Simulation summary

diffusion of Cu within the plane of the Σ3 (112)/[1-10] symmetric tilt GB of FCC Ir
functional: RPBE
remark: the same calculation in r2SCAN missed its lab check
energy penalty for substitutional occupancy by Cu relative to its most stable state there: 0.00 eV
relative stability of the Cu_Ir–V_Ir pair (energy above the most stable Cu state there): 1.41 eV
energy difference between the Cu interstitial or interstitialcy and the most stable state of Cu there: 2.32 eV

Cu diffusion along the coincidence interface of Ru(0001) with TiN(001), matched at 16:11 surface cells, rotated by 4.3°, TiN strained by 3.1% and -0.2%
functional: PBEsol
remark: the same calculation in r2SCAN missed its lab check; an idealized interface
energy penalty for substitutional occupancy by Cu relative to its most stable state there: 0.00 eV
relative stability of the Cu_Ru–V_Ru pair (energy above the most stable Cu state there): 0.49 eV

Cu diffusion along the Σ11 (113)[1-10] symmetric tilt grain boundary in fcc Rh
functional: PBEsol
remark: the same calculation in r2SCAN missed its lab check
energy penalty for substitutional occupancy by Cu relative to its most stable state there: 0.00 eV
relative stability of the Cu_Rh–V_Rh pair (energy above the most stable Cu state there): 1.72 eV
energy difference between the Cu interstitial or interstitialcy and the most stable state of Cu there: 2.82 eV